Calculated properties

PBEsol predicts that AlAs2GaInSb in Pm, No. 6 has an energy of mixing ΔE_mix (reference states: InGaAlAs3 and InGaAlSb3, both in space group Pm) of 27.94 meV per atom.